Simulation summary

Compound & System & Functional & Remark & Anharmonic frequency (Morse estimate) [cm^-1] \\
\hline
α-cristobalite SiO$_2$(101) surface with 4.9 single silanol groups per nm² & band of the O-H stretch of hydrogen-bonded OH bonded to Si (the higher in wavenumber of 2 such; one mode per cell) at the reacting site after the step O-H* + HfCp(NMe2)3 → O-Hf(C5H5)(NMe2)2* + HNMe2, 1.6 nm² cell & r2SCAN+rVV10 & such values missed their lab check in r2SCAN+rVV10; the product may have lower forms; rough for a hydrogen-bonded group & 3316 \\